Calculated properties

HSE06 hybrid DFT gives a threefold-coordinated Ge atom with one dangling bond and three Ge neighbours, near the interface between GeO2 and Ge(110) (depth 0.7 Å in Ge at interface 2, E_F at the Ge valence-band maximum, relative to isolated H2 molecules) (remark: one site in one model; not checked against measurements) a formation energy in charge state +1, referenced to the H-passivated site of 1.00 eV, a formation energy in charge state 0, referenced to the H-passivated site of 0.77 eV and a formation energy in charge state -1, referenced to the H-passivated site of 0.91 eV.